Computed values

| Compound | Symmetry | Method | Result |
|---|---|---|---|
| Sc2MgPd4Zn | R-3m, no. 166 | r2SCAN meta-GGA | average Bader volume per Sc atom 10.2 Å^3; average Bader volume per Mg atom 5.6 Å^3; average Bader volume per Pd atom 22.7 Å^3; average Bader volume per Zn atom 13.6 Å^3 |
| V2Fe3Co4 | C2/m, no. 12 | r2SCAN meta-GGA | average Bader volume per V atom 10.1 Å^3; average Bader volume per Fe atom 12.0 Å^3; average Bader volume per Co atom 12.4 Å^3 |